Simulation summary

## FePtPdNi (space group Pmmm), -2.4% biaxial strain in the (010) plane
SevenNet-0 (machine-learned potential) results
total energy per atom referenced to zero strain: 6.729 meV/atom
mean in-plane stress σ∥ (positive = tensile): -3.474 GPa

## CsBrF (space group I4/mmm, No. 139)
PBEsol results
volume: 29.9 Å³ per atom